Calculated properties

effective-mass theory with HSE06 parameters and dopant level predicts that +0.43%-strained GaP with Mg impurities at a density of 4×10¹⁴ cm⁻³ (remark: the next with an even envelope) has an energy separation to the next level of 24.8 meV.